{"compound": "O-covered Ca(111)", "method": "PET-MAD (a learned potential)", "O adsorption energy at 1/4 ML [eV]": -6.84, "O adsorption energy from 1/4 to 1/2 ML [eV]": -6.63, "O adsorption energy from 1/2 to 1 ML [eV]": -6.48, "upright O vibration at 1/4 ML [cm⁻¹]": 261}
{"compound": "oxygen on +6%-strained Tc_ML/Re(0001)", "method": "PET-MAD (a learned potential)", "O adsorption energy at 1/4 ML [eV]": -5.06, "O adsorption energy from 1/4 to 1/2 ML [eV]": -4.62, "O adsorption energy from 1/2 to 1 ML [eV]": -4.06, "upright O vibration at 1/4 ML [cm⁻¹]": 497}